When the surface reaction CH2CHCH2(ads) + O(ads) → CH2CCH2(ads) + OH(ads) on Pt(111) is calculated with rev-vdW-DF2 (remark: this method missed its lab check), the E_a relative to separately adsorbed reactants is 1.59 eV.